Simulation summary

- Cl-covered Si(100)-p(2×1) with all dimers doubly occupied (one Cl per dimer Si), F atom (bonded to Hf; F-Hf 1.88 Å; one of 3 alike) of intact adsorbed HfF4, coverage = 0.85/nm2: r²SCAN ΔSCF on r²SCAN+rVV10 geometries (remark: its lab check passed, but had no case like this; at best metastable, as a reacted form is lower) fluorine 1s ionisation energy referred to the adsorbate-free surface's vacuum level after calibration against a single measured line 690.45 eV
- bare (110)-oriented molybdenum surface, F atom (bonded to 3 Mo of the surface; one of 2 alike) of reacted F2 (split into 2 × F (on Mo)), coverage = 0.89/nm2: RPBE ΔSCF on r²SCAN+rVV10 geometries (remark: its lab check passed, but had no case like this; other products may be lower) Fermi-referenced F 1s XPS binding energy calibrated to a single measured peak 684.60 eV
- AlN(0001), with NH2 on three in four of the top Al atoms and NH3 on the rest, F atom (no bond to the surface; accepting 3 H bonds from N) of reacted XeF2 (split into Xe (with no bond to the surface), F (with no bond to the surface) and F (on Al)), coverage 1.00 per nm²: r²SCAN ΔSCF on r²SCAN+rVV10 geometries (remark: its lab check passed, but had no case like this; the slab has an unscreened polarization field; the slab's own field lowers the top's lines by roughly 0.55 eV against the substrate's; other products may be lower) fluorine 1s ionisation energy referred to the adsorbate-free surface's vacuum level after calibration against a single measured line 686.17 eV
- surface-hydroxylated (0001) α-Al2O3 (areal density of bridging OH = 15.3 nm⁻²), F atom (bonded to B; accepting 2 H bonds from O; one of 3 alike) of intact adsorbed BF3, coverage = 0.73/nm2: HSE06 ΔSCF on r²SCAN+rVV10 geometries (remark: its lab check passed, but had no case like this) fluorine 1s ionisation energy referred to the adsorbate-free surface's vacuum level after calibration against a single measured line 690.50 eV
- hydroxylated monoclinic ZrO2(-111), with 4.5 bridging OH per nm², F atom (in C2F3O2; bonded to C, and to Zr of the surface) of reacted CF3COOH (split into C2F3O2 (on Zr) and H (on O)), coverage 0.75 per nm²: HSE06 ΔSCF on r²SCAN+rVV10 geometries (remark: its lab check passed, but had no case like this; other products may be lower) fluorine 1s ionisation energy referred to the adsorbate-free surface's vacuum level after calibration against a single measured line 693.18 eV
- bare (0001) β-Si3N4, F atom (bonded to Si of the surface) of reacted HF (split into F (on Si) and H (on N)), coverage = 0.67/nm2: HSE06 ΔSCF on r²SCAN+rVV10 geometries (remark: its lab check passed, but had no case like this; the surface is metastable, as it has a lower form; other products may be lower) fluorine 1s ionisation energy referred to the adsorbate-free surface's vacuum level after calibration against a single measured line 691.53 eV
- amorphous InGaZnO4 with 6.9 OH per nm², F atom (bonded to C; one of 2 alike) of intact adsorbed CF2, coverage 0.86 per nm²: HSE06 ΔSCF on r²SCAN+rVV10 geometries (remark: its lab check passed, but had no case like this; one small patch, and a learned potential made the glass; the surface is metastable, as it has a lower form; a bond of the surface opens) fluorine 1s ionisation energy referred to the adsorbate-free surface's vacuum level after calibration against a single measured line 691.30 eV
- bare, unpassivated (001) surface of the C54 polymorph of TiSi2, F atom (bonded to Ti of the surface) of reacted octafluorocyclobutane (split into F (on Ti), C4F5 (on Ti) and 2 × F (on Si and Ti)), coverage = 0.64/nm2: PBEsol ΔSCF on r²SCAN+rVV10 geometries (remark: its lab check passed, but had no case like this; the thin slab distorts; the surface is metastable, as it has a lower form; other products may be lower) Fermi-referenced F 1s XPS binding energy calibrated to a single measured peak 683.64 eV